First-principles data

## AuZn5 (P4/mmm)
r2SCAN results
mass per unit volume: 9.772 g/cm3
mean NN distance: 2.708 Å
unit-cell edge length a: 2.817 Å
lattice parameter c: 11.22 Å
shortest interatomic distance involving Au: 2.805 Å

## Al3Co3NbTa (P4mm), +2% (001) biaxial strain
r2SCAN results
strain energy: 6.208 meV per atom
average in-plane stress (σxx + σyy)/2 (tensile > 0): 3.806 GPa